Calculated properties

Mg3Ag2Si2 (I-42d, no. 122); r2SCAN+rVV10; ρ: 4.52 g/cc; signed distance to the hull of all other phases (positive above): 148 meV per atom; atomisation energy per atom: 3.07 eV atom⁻¹; DOS(E_F): 0.13 per eV per atom
Zr2AlN (Pmmn, no. 59); DFT (r2SCAN); bulk elastic modulus: 157 GPa
Nd2CoO4(001) slab (I4/mmm, no. 139); DFT (r2SCAN) (remark: may be polar); surface energy per unit area: 2.00 J m⁻²
Y7Ni4Sb3Te6 (P31m); r2SCAN+rVV10; mean atomic volume: 27.3 Å3/atom